formula & symmetry & case & method & remark & m_e* [m_0] \\
\hline
GeO6Si2 & C2, #5 & - & DFT-PBEsol & - & 0.52 \\
ordered Si0.25Ge0.75C & P-43m, #215 & under uniaxial strain of +2% in the [001] direction, other dimensions fixed & GFN1-xTB (tight binding) & - & 0.54 \\
SnGe3O8 & Cmmm & - & r²SCAN+D3(BJ) & - & 0.24 \\
ordered Hf0.25Zr0.25Ti0.5O2 & Cmm2, #35 & under uniaxial strain of +1% in the [100] direction, other dimensions fixed & DFT (r2SCAN) & doubtful & 3.36 \\
HfGeO4 & P-421m & +2.4% biaxial strain in the (001) plane & PW91 & - & 0.40 \\
AgBrClIn & Amm2, #38 & - & DFT (LDA) & - & 0.41 \\
ordered GaSe0.5S0.5 & P6_3mc, #186 & - & BLYP+D3(BJ) & - & 0.12 \\
O6Pb2SnTi & Pmm2, #25 & [100]–[010] shear strain: +4.5% & DFT (r2SCAN) & - & 0.79 \\
ordered InP0.25As0.75 & Cm, #8 & - & rSCAN & doubtful: the gap is so narrow that the bands may be inverted & 0.02 \\
AlB4N4P & Cm, #8 & - & rev-vdW-DF2 & - & 0.49 \\
MgO2Pb & P4/nmm, #129 & - & DFT-PBEsol & - & 0.38 \\
GeN4O2Si2Ti & P1, #1 & +2% uniaxial strain parallel to [010] & GLLB-SC & doubtful & 1.63 \\
HfO6Pb2Sn & I4mm, #107 & - & mBJ & - & 0.37 \\
ordered OsGe0.25Si0.75 & R3, #146 & +3% (11-20) biaxial strain, out-of-plane dimension fixed & DFT-PBEsol & doubtful & 1.47 \\
ordered Mg0.25Cd0.25Zn0.5O & Amm2, #38 & +1.5% uniaxial strain parallel to [010] & r²SCAN+D3(BJ) & - & 0.23 \\
ordered Ga0.5Al0.5P0.25As0.75 & Cm, #8 & - & DFT-PBE & - & 0.09 \\
ordered Mg0.5Zn0.5O & P3m1, #156 & under uniaxial strain of +2% in the [0001] direction, other dimensions fixed & DFT-PBE & - & 0.26 \\
O8PbSiTi2 & P3m1, #156 & at 3 gigapascals & DFT-PBEsol & - & 0.83 \\
CdO2Sn & P4mm, #99 & with the lattice vectors of MgSnO2 & r²SCAN+D3(BJ) & - & 0.33 \\
thenardite (Na2SO4) & Fddd & - & r²SCAN+D4 & - & 0.52 \\
GeSeSn2Te2 & P3m1, #156 & biaxially strained by +0.5% in the (0001) plane & DFT (LDA) & doubtful: the gap is so narrow that the bands may be inverted & 0.11 \\
tetragonal GeO2 & - & - & DFT (LDA) & - & 0.24 \\
AgO3Ta & R-3c, #167 & +0.75% uniaxial strain parallel to [0001] & DFT-PBEsol & - & 0.45 \\
GeN8Si4Zr & Pm, #6 & -3.6% (001) biaxial strain, out-of-plane dimension fixed & GFN1-xTB (tight binding) & doubtful & 3.71 \\
BaFe2HfO6 & R3 & -1.2% biaxial strain in the (0001) plane & DFT-PBEsol & doubtful & 5.71 \\
Cd2Zn3Se4Te & Imm2 & +1.5% biaxial strain in the (001) plane & DFT-PBE & - & 0.06 \\
ScGe2SbTe5 & P3m1 & -1.2% biaxial strain in the (0001) plane & DFT (LDA) & doubtful: the gap is so narrow that the bands may be inverted & 0.47 \\
ordered Si0.5Ge0.5 & P-3m1, #164 & -1.5% uniaxial strain parallel to [0001] & DFT-PBEsol & - & 0.24 \\
ordered Sn0.25Ge0.25Si0.5O2 & Immm, #71 & under uniaxial strain of +2% in the [100] direction, other dimensions fixed & LAK & - & 0.31 \\
InGaSe2 & P3m1 & -3% uniaxial strain along [11-20] & rev-vdW-DF2 & - & 0.08 \\
Ge2O6Sn & C2, #5 & with the lattice vectors of SnSi2O6 & vdW-DF-cx & - & 0.45 \\
GeHfMg2O6 & R3, #146 & - & DFT-PBEsol & - & 0.48 \\